| Compound | Case | Method | Remark | Result |
|---|---|---|---|---|
| K–Hf pair (neutral atoms, isolated) | lowest electronic state found, relative to the separate atoms | scalar-relativistic r2SCAN | not checked against measurements | interatomic potential energy U(r) at r = 0.3 Å 7894.8 eV; interatomic potential energy U(r) at r = 0.35 Å 5262.7 eV; interatomic potential energy U(r) at r = 0.4 Å 3625.5 eV; interatomic potential energy U(r) at r = 0.45 Å 2537.5 eV; interatomic potential energy U(r) at r = 0.5 Å 1811.5 eV; interatomic potential energy U(r) at r = 0.6 Å 991.7 eV |
| metathesis reaction SiHCl3 + AlCl3 → SiCl4 + AlHCl2 in the gas phase | - | ωB97X-D3(BJ) | - | reacting Si-H bond length in reactant 1 1.47 Å; MBO of the reacting Si–H bond in reactant 1 0.94; Hirshfeld stockholder charge of the first reactant's silicon atom 0.35 e; r(Al-Cl) for the reacting bond of reactant 2 2.07 Å; Mayer bond order of the second reactant's reacting aluminum–chlorine bond 1.27; Hirshfeld (stockholder) charge of aluminum in the second reactant 0.54 e |